Calculated properties

According to HSE06+D3, a two-dimensional crystal of HfTiS2Se2 (C2/m, no. 12) (2 layers) has an ionization energy of 6.03 eV.
According to TASK, a film with its surfaces parallel to the (110) planes of KNa2P (about 8 Å thick (on the ordered crystal's own axes), with Li for the outermost Na) has an ionization energy of 2.76 eV.
At the mTASK level, the (11-20) surface of Sc4SnC2Se (P-6m2) (8.5 Å film) shows an ionization energy of 3.12 eV.
According to DFT (PBEsol), the (11-20) surface of PbCdSnS3 (P3m1) (8.1 Å film) has an ionization energy of 4.69 eV.
According to vdW-DF2, the CuNiSbS3 (010) surface (P2_12_12_1, no. 19) (7.4 Å film) has an ionization energy of 5.56 eV.
At the r2SCAN+rVV10 level, the (100) surface of Pb3Sn2SeTe4 (I4/mmm) (8.9 Å film) shows an ionization energy of 4.61 eV.
At the DFT (r2SCAN) level, the La2Ag2SiSn (11-20) surface (P3m1, no. 156) (4.6 Å film) shows an ionization energy of 3.11 eV.
At the DFT (LDA) level, the In2B2PAs3 (010) surface (Cm, no. 8) (7.5 Å film) shows an ionization energy of 4.52 eV.